PBEsol run on molybdenum (Im-3m, No. 229) finished: density of states within about 0.2 eV of the Fermi level = 0.624 states/eV per atom, mean Fermi velocity = 7.882 10⁵ m/s
PBE run on PdPtSi(100) (I-4m2, No. 119), 6.1 Å film finished: density of states within about 0.2 eV of the Fermi level = 0.233 states/eV per atom
LDA run on Co3Fe(111) (Pm-3m, No. 221), 6.0 Å film finished: density of states within about 0.2 eV of the Fermi level = 1.060 states/eV per atom, spin polarisation near the Fermi level = -59.94 %, largest spin moment on one atom = 2.635 μB
PBEsol run on niobium(III) nitride, (10-10) thin film, about 8 Å thick, with Ta for the outermost Nb finished: density of states within about 0.2 eV of the Fermi level = 0.474 states/eV per atom
PBE run on collapsed tetragonal calcium iron arsenide(101) (I4/mmm, No. 139), 7.3 Å film (remark: doubtful) finished: density of states within about 0.2 eV of the Fermi level = 1.290 states/eV per atom
r2SCAN run on In3Ag2 (P-3m1, No. 164) finished: density of states within about 0.2 eV of the Fermi level = 0.377 states/eV per atom
PBE+D3(BJ) run on 2H-tantalum disulphide (P63/mmc, No. 194) finished: density of states within about 0.2 eV of the Fermi level = 0.742 states/eV per atom
r2SCAN run on zirconium sulfocarbide MAX phase finished: density of states within about 0.2 eV of the Fermi level = 0.190 states/eV per atom
PBE run on argentic oxide(101) (P42/mmc, No. 131), 11.1 Å film finished: density of states within about 0.2 eV of the Fermi level = 0.501 states/eV per atom
r²SCAN+rVV10 run on RuCo (Cmcm, No. 63) finished: density of states within about 0.2 eV of the Fermi level = 1.215 states/eV per atom, mean Fermi velocity = 2.667 10⁵ m/s
vdW-DF-cx run on PtZrGe2(100) (Pmn21, No. 31), 8.2 Å film finished: density of states within about 0.2 eV of the Fermi level = 0.535 states/eV per atom
PBE run on NaHg, (001) film, about 8 Å thick, with Pb for the outermost Hg finished: density of states within about 0.2 eV of the Fermi level = 0.393 states/eV per atom